Computed values

Compound & Symmetry & System & Theory & Remark & Result \\
\hline
Pd4Se & Fdd2, No. 43 & - & DFT (PBEsol) & - & formation energy -0.1 eV per atom \\
Sc2SbS & R-3m, No. 166 & - & DFT (PBEsol) & without LO-TO splitting & highest zone-center phonon 309 cm⁻¹ \\
FeRh2In (110) surface & Fm-3m, No. 225 & 6.5 Å film & r2SCAN meta-GGA & - & computed band gap 0.0 eV \\
Ti2MnTe6 & P-3m1 & neutral Mn interstitial, 36-atom cell, from the pure elements & SevenNet-0 (machine-learned potential) & doubtful: it includes the strain energy of another functional's geometry & formation energy 0.3 eV \\
Rb2Cu2HfTe4 & C2/m, No. 12 & - & HSE06 hybrid DFT & doubtful: it includes the strain energy of another functional's geometry & formation energy -0.9 eV per atom \\
Li2TlAsI6 (11-20) surface & R-3, No. 148 & 10.8 Å film & MS2 & - & electron affinity 4.2 eV \\
Hf2ZrC3 & P-3m1, No. 164 & - & SCAN & - & density of states within about 0.4 eV of the Fermi level 0.135 states/eV per atom \\
Pd3CuGa2 (010) surface & Ibam, No. 72 & 19.7 Å film & DFT (PBEsol) & - & surface energy 1.2 J/m² \\
MnAl5 & P-62m, No. 189 & neutral interstitial O (O_i), 36-atom cell & r2SCAN meta-GGA & doubtful: the moment doesn't fit the electron count, so bands are partly filled on this k-mesh & net spin moment of the cell 1.599 μB; largest spin moment on one atom 2.443 μB \\
AgFeS2O8 & C2/m, No. 12 & - & PBEsol+DMFT & not the ground state & largest lasting moment of a d shell in the paramagnet 4.740 μB; largest instantaneous moment of a d shell 4.765 μB \\
BaNiGe (001) surface & Cmce, No. 64 & 7.7 Å film & DFT (PBEsol) & - & work function 4.1 eV \\
Hf5AgSn3 & P63/mcm, No. 193 & Zr-for-Hf substitution (ZrHf) (7-fold site), 1 in 20 & r2SCAN meta-GGA & - & density of states within about 0.4 eV of the Fermi level 0.640 states/eV per atom \\
Hf2Zr3C2N3 & Cm, No. 8 & neutral Zr antisite on the Hf site (ZrHf) (next to 6 N), 30-atom cell & r2SCAN meta-GGA & - & density of states within about 0.4 eV of the Fermi level 0.222 states/eV per atom \\
A-type lanthanum sesquioxide & - & Ti-for-La substitution (TiLa), 1 in 18 & r2SCAN meta-GGA & doubtful: the run may have ended in a false, metastable or unconverged electronic or spin state & largest spin moment on one atom 0.553 μB \\
BiInO3 (bismuth indate) & Pna21, No. 33 & (100)-oriented surface, 11.9 Å film & r²SCAN+rVV10 & - & electron affinity 3.4 eV \\
Mg2Ga & P63/mmc & (0001) surface, 14.4 Å film & PET-OMAD-S (machine-learned potential) & - & surface energy 0.5 J/m² \\
Mg3In & P63/mmc, No. 194 & - & OFR2 & - & density of states within about 0.4 eV of the Fermi level 0.420 states/eV per atom \\
Na2AgP & Cmcm, No. 63 & neutral Ag self-interstitial (Ag_i), 32-atom cell, from the pure elements & r2SCAN meta-GGA & - & formation energy 1.7 eV \\
Pt5Ni3Si8 & Pm, No. 6 & neutral Pt vacancy defect (VPt) (site 1 of 5), 32-atom cell & r2SCAN meta-GGA & - & mean outward shift of the defect site's first shell of neighbours -0.099 Å; largest shift of a host atom 0.370 Å \\
ZrVTe4 & P2/m, No. 10 & 2D sheet, 2 layers & r²SCAN+D3(BJ) & - & mean distance to the nearest neighbour 2.785 Å; height between the outermost atoms 10.32 Å; mean spacing of the layers 6.708 Å \\
La2Ir4RhGe3 & C222 & - & HSE06 hybrid DFT & - & density of states within about 0.4 eV of the Fermi level 0.406 states/eV per atom \\
LaZnAsN & P63mc & (11-20) surface, 8.0 Å film & HSE06 hybrid DFT & - & density of states within about 0.2 eV of the Fermi level 0.440 states/eV per atom \\
VSe2H & R3m, No. 160 & 2D sheet, 1 layer & r2SCAN meta-GGA & doubtful: it includes the strain energy of another functional's geometry & formation energy -0.6 eV per atom \\
TaV5W6 & - & (001) slab, about 13 Å thick ({110} on the underlying cubic axes), with Hf for the outermost V & HISS & - & density of states within about 0.2 eV of the Fermi level 0.657 states/eV per atom \\